Simulation summary

When the gas-phase dissociation RhCp(NCMe)⁺ → RhCp⁺ + MeCN (NCMe: acetonitrile) is calculated with ωB97M-V//ωB97X-D3(BJ) (remark: not checked against measurements), the energy change on dissociation at 0 K is 2.00 eV.

When SiCl₂Br₂⁺ → Br⁺ + SiCl₂Br in the gas phase is calculated with ωB97M-V//ωB97X-D3(BJ) (remark: not checked against measurements), the energy change on dissociation at 0 K is 5.12 eV.